- rubidium tungstate (Rb2WO4) (C2/m): r2SCAN meta-GGA electron effective mass along b 0.50 m0, me* at 4° from the (100) plane normal 0.55 m0, electron effective mass at 4° from the c axis 0.65 m0